Crystal  Space group  Theory  Remark  Result
TlMnF6  R-3  r2SCAN+rVV10  -  density of states within about 0.2 eV of the Fermi level 0.338 states/eV per atom; spin polarisation near the Fermi level 100 %; largest spin moment on one atom 3.420 μB
NbRhCo2  P4/mmm  GGA-PBEsol  -  density of states within about 0.2 eV of the Fermi level 0.872 states/eV per atom; mean Fermi velocity 3.127 10⁵ m/s; shear modulus (Hill average) 149.0 GPa; Young's modulus (Hill average) 377.0 GPa; elastic constant C11 416.3 GPa; elastic constant C12 207.1 GPa
V2IrCu  P4/mmm  GGA-PBEsol  -  density of states within about 0.2 eV of the Fermi level 1.236 states/eV per atom; mean Fermi velocity 3.273 10⁵ m/s; shear modulus (Hill average) 86.78 GPa; Young's modulus (Hill average) 230.7 GPa; elastic constant C11 392.4 GPa; elastic constant C12 104.8 GPa
V2MoSi  Ama2  optB88-vdW  doubtful: the average over energy may be far from the value at the Fermi level itself, and can even change the other way  density of states within about 0.2 eV of the Fermi level 0.804 states/eV per atom